DFT results

With HLE16, we obtain for a (001)-oriented surface of ZnSnO2 in P-1 (22.2 Å thick) an ionization energy of 6.49 eV.
Calculations on the (010) surface of YWN3 in Ama2 (14.5 Å film) with vdW-DF-C09 yield an ionization energy of 4.67 eV.
With r2SCAN, we obtain for a (001)-oriented film of HgKSe (thickness: approx. 7 Å, indexing: ordered cell, substitution: Tl for outermost K) an ionization energy of 4.36 eV.
Calculations on a (100)-oriented surface of KHI2 in I4/mcm (3.9 Å thick) with r2SCAN yield an ionization energy of 6.58 eV.
Calculations on a 2D form of MnAs2F12 in P-1 (thickness of 2 layers) with rVV10 yield an ionization energy of 8.04 eV.
With r2SCAN, we obtain for the (010) surface of Ag2Cr2SiS6 in C2/m (15.4 Å film) (remark: not the ground state) an ionization energy of 5.44 eV.
With PBEsol, we obtain for a (11-20)-oriented surface of TiNiLa2O6 in R-3 (8.3 Å thick) (remark: not the ground state) an ionization energy of 4.69 eV.
Calculations on a (11-20)-oriented surface of TlOsO3 in R-3 (10.9 Å thick) with HSE06 yield an ionization energy of 4.35 eV.
Calculations on the (110) surface of Cu2CdSiS2Se2 in Fmm2 (8.3 Å film) with r2SCAN yield an ionization energy of 5.61 eV.
Calculations on the (100) surface of In2GaAsSb2 in I-4m2 (6.6 Å film) with r²SCAN+D3(BJ) yield an ionization energy of 4.77 eV.
With PBEsol, we obtain for the (001) surface of K2CdGeSe4 in I-42m (13.6 Å film) an ionization energy of 5.43 eV.
With HISS, we obtain for a (100)-oriented surface of CaCO3-IIIb (8.7 Å thick) an ionization energy of 7.61 eV.
Experiment gives MgO (Fm-3m) an ionisation energy of 9.1 eV (UPS). With HSE03, we obtain for a (11-20)-oriented surface of MgO in P63mc (8.1 Å thick) an ionization energy of 6.34 eV.
Calculations on a (10-11)-oriented surface of CdO in P63/mmc (8.2 Å thick) with r²SCAN+D4+SOC yield an ionization energy of 6.04 eV.
With LDA, we obtain for Ge substituting for Sn in a sheet of SnPtO4 (25% Ge) an ionization energy of 7.80 eV.
In experiments on ZnO (P63mc), the ionisation energy is 7.82 eV (photoemission threshold). Calculations on a (110)-oriented surface of ZnO in I4/m (11.6 Å thick) with PBEsol yield an ionization energy of 5.92 eV.
Calculations on the (100) surface of YAgS2 in C2 (16.6 Å film) with HISS yield an ionization energy of 7.04 eV.
With HSE12, we obtain for the (110) surface of AuSbTe in C2/c (12.6 Å film) an ionization energy of 5.08 eV.
With r2SCAN, we obtain for the (110) surface of Ba2YOsO6 in Fm-3m (5.9 Å film) (remark: not the ground state) an ionization energy of 3.22 eV.
Calculations on a (10-10)-oriented surface of α-UO3 in P-3m1 (13.0 Å thick) with PBEsol yield an ionization energy of 7.40 eV.
With LDA, we obtain for a (100)-oriented surface of ordered In0.8Ga0.2As0.4Sb0.6 in Imm2 (6.7 Å thick) an ionization energy of 4.79 eV.
Calculations on a (101)-oriented surface of AlCuSe2 in P42/m (16.7 Å thick) with LDA yield an ionization energy of 5.78 eV.
Calculations on a (010)-oriented surface of ordered K0.5Na0.5C in Pnma (8.2 Å thick) with SCAN+rVV10 yield an ionization energy of 4.84 eV.
Calculations on a (11-20)-oriented surface of ordered Cd0.8Hg0.2S0.8Se0.2 in R3m (6.2 Å thick) with HISS+SOC yield an ionization energy of 6.60 eV.